DFT results

At the DFT-PBEsol level, YBiCu2O4 [P-3m1] (1 + 1 superlattice) shows a conduction-band effective mass of 0.60 m₀.
At the vdW-DF3-opt1 level, Al5Mn [P-62m] (+0.5% biaxial strain in the (0001) plane) shows a volume of 14.3 A^3/atom.